First-principles data

According to PET-OMat-S (machine-learned potential), ZrMoN2 (P-3m1, trigonal) has an elastic constant C44 of 183.6 GPa.
At the DFT-PBEsol level, Ti4Co7Ge3Si3 (R3m, rhombohedral) (-1% biaxial strain in the (0001) plane) (remark: doubtful: the average over energy may be far from the value at the Fermi level itself, and can even change the other way) shows a D(E) averaged from about 0.4 eV below to about 0.4 eV above EF of 0.738 states/eV per atom.
According to SCAN, TaNbN2 (P4/mmm, tetragonal) (remark: doubtful) has a D(E) averaged from about 0.2 eV below to about 0.2 eV above EF of 0.427 states/eV per atom.
At the SevenNet-0 (machine-learned potential) level, HfZrGe2O8 (C222, orthorhombic) shows an E_f of -2.5 eV/atom.
According to DFT-PBEsol, RuFe2Ni (P4/mmm) (+3% uniaxial strain along [001], other dimensions held) has a magnetic moment per atom of 1.4 μB/atom.
At the DFT (LDA) level, Mn3Al (Fm-3m) (remark: not the ground state; doubtful) shows an average volume per atom of 11 Å3/atom.
According to DFT-PBE, AuAg2Bi2 (Cmce) (at 2 GPa) has a D(E) averaged from about 0.2 eV below to about 0.2 eV above EF of 0.414 states/eV per atom.
At the DFT-PBE level, Pb2HfTiO6 (Amm2, orthorhombic) shows a calculated Eg^dir of 2.802 eV.
At the DFT-PBEsol level, La2Al3In (Pmm2) (+1% biaxial strain in the (001) plane) shows an average volume per atom of 25 Å3/atom.
According to HSE06@PBE, CsCl-type CsF has a calculated band-gap energy of 8.2 eV. In the lab, CsF (rock salt, Fm-3m) shows a band gap of 9.8 eV (mostly low-temperature values).
According to DFT-PBE, Lu5Nd3VCd3 (P6_3mc, hexagonal) has an average volume per atom of 28 Å3/atom.
At the DFT (LDA) level, Al4Ga3As7 (R3m, rhombohedral) shows a calculated band-gap energy of 0.6 eV.
According to HSE06@PBE, BAlP2 (R3m, rhombohedral) has a calculated Eg^dir of 2.370 eV.
According to DFT-PBEsol, Ca3TiCAs2 (P-6m2, hexagonal) (at 1 GPa) (remark: not the ground state) has a magnetic moment per atom of 0.2 μB/atom.
According to DFT-PBE, GeSiO4 (Cmmm, orthorhombic) (+3% uniaxial strain along [010], other dimensions held) has a calculated band-gap energy of 2.4 eV.
At the DFT-PBEsol level, Cu2SiO4 (I-42m, tetragonal) (remark: not the ground state) shows a D(E) averaged from about 0.2 eV below to about 0.2 eV above EF of 0.525 states/eV per atom and a highest spin moment of any atom of 0.000 Bohr magnetons.